Simulation summary

formula & symmetry & method & result & measured \\
\hline
La2LiPt4Si3 & #115 & DFT-r2SCAN & N_5d(EF) of La in states/(eV·La atom) 0.61; N_4f(EF) of La in states/(eV·La atom) 0.072; N_5d(EF) of Pt in states/(eV·Pt atom) 0.30; N_3p(EF) of Si in states/(eV·Si atom) 0.37 & - \\
Nb2NiS6 & C2/m & DFT-HSE06 & theoretical band gap 0.0 eV & - \\
O6PuRb2Sr & #225 & r2SCAN shifted to the HSE06 gap & long-wavelength refractive index 2.00; electronic contribution to the dielectric constant 3.98; refractive index at 589 nm 2.09; direct absorption edge (α = 1 μm⁻¹) 3.60 eV; theoretical absorption threshold measured from the band-gap energy 1.07 eV; direct absorption edge (α = 10 μm⁻¹) 3.65 eV & - \\
CrO5Ta & #62 & r2SCAN+U & N_3d(EF) of Cr in states/(eV·Cr atom) 0.49; N_5d(EF) of Ta in states/(eV·Ta atom) 0.061; N_2p(EF) of O in states/(eV·O atom) 0.10 & - \\
BaAu2In & P63/mmc & DFT-r2SCAN & CIELAB lightness L* 80; CIELAB a* -5; color parameter b* 13; chroma C* 14 & - \\
Zr5Ge3P & P63/mcm & DFT-r2SCAN & ε′(633 nm) 8.0; absorptive part ε2 of the complex permittivity for 633 nm light 22 & - \\
Sr3Mg2P4 & C2/m & DFT-r2SCAN & mean Bader effective charge QB of Sr 1.44 e; mean Bader effective charge QB of Mg 1.59 e; mean Bader effective charge QB of P -1.87 e & - \\
HgCd3Te4 & I-42m & r2SCAN + spin-orbit coupling & r2SCAN Eg w/ SOC 0.52 eV & Cd0.75Hg0.25Te (alloy, F-43m): optical gap 1.03 eV (film, electrodeposited, annealed at 300 C, optical absorption) \\